Calculated properties

* 2H-tungsten(IV) sulfide (P6$_{3}$/mmc), sodium dopant on a tungsten site: r²SCAN+rVV10 with HSE06 band edges (remark: such peaks were too low in GaN) emission peak if radiative (hole capture at charge -2) 0.95 eV
* tetragonal barium titanium oxide (P4mm), copper dopant on a barium site: r²SCAN with HSE06 band edges (remark: the perfect host is probably unstable at 0 K; such peaks were too low in GaN; this method missed its lab check on levels) emission peak if radiative (electron capture at charge +1) 0.90 eV
* 4H-carborundum, rhodium dopant on a silicon site, at the 2b Wyckoff position with 4 C nearest neighbours, average distance 1.89 Å: r²SCAN with HSE06 band edges (remark: such peaks were too low in GaN) emission peak if radiative (hole capture at charge 0) 1.48 eV
* monoclinic gallia, copper dopant on a gallium site, 4i lattice site, nearest-neighbour shell of 6 O atoms, mean separation 2.00 Å: r²SCAN with HSE06 band edges (remark: such peaks were too low in GaN; this method missed its lab check on levels) emission peak if radiative (hole capture at charge -1) 1.83 eV
* 2H-MoS2 (P63/mmc), Bi on Mo's site: r²SCAN+rVV10 with HSE06 band edges (remark: such peaks were too low in GaN; this method missed its lab check on levels) emission peak if radiative (electron capture at charge 0) 0.91 eV
* IGZO (R3m), iridium dopant on an indium site: r²SCAN with HSE06 band edges (remark: such peaks were too low in GaN) emission peak if radiative (hole capture at charge 0) 1.26 eV
* polar orthorhombic zirconium oxide, yttrium dopant on a zirconium site: r²SCAN with HSE06 band edges + a polaron self-interaction correction (remark: a charge may not be stable; such peaks were too low in GaN; this method missed its lab check on levels) emission peak if radiative (electron capture at charge 0) 3.69 eV
* B1 magnesium monoxide, copper dopant on a magnesium site: r²SCAN with HSE06 band edges (remark: such peaks were too low in GaN; this method missed its lab check on levels) emission peak if radiative (hole capture at charge -1) 2.61 eV
* anatase TiO2 (I41/amd), interstitial Mo: r²SCAN with HSE06 band edges (remark: a lower state may be missing; an unsure finite-size correction; such peaks were too low in GaN) emission peak if radiative (hole capture at charge +5) 1.08 eV
* disilicon dinitride oxide (Cmc2$_{1}$), aluminum dopant on a silicon site: r²SCAN with HSE06 band edges + a polaron self-interaction correction (remark: such peaks were too low in GaN; this method missed its lab check on levels) emission peak if radiative (electron capture at charge 0) 4.20 eV
* α-trisilicon tetranitride, gallium dopant on a silicon site, at the 6c position, 4 × N at ⟨d⟩ = 1.73 Å: r²SCAN with HSE06 band edges + a polaron self-interaction correction (remark: such peaks were too low in GaN; this method missed its lab check on levels) emission peak if radiative (electron capture at charge 0) 4.25 eV
* wurtzite gallium mononitride (P6$_{3}$mc), copper dopant on a gallium site: r²SCAN with HSE06 band edges (remark: such peaks were too low in GaN; this method missed its lab check on levels) emission peak if radiative (electron capture at charge 0) 1.34 eV